DFT results

Task: estimate the PET-OMat-S (machine-learned potential) result for TiNb3C2N2 (P3m1) (-0.5% biaxial strain in the (0001) plane).
Answer: volume 11.1 A^3/atom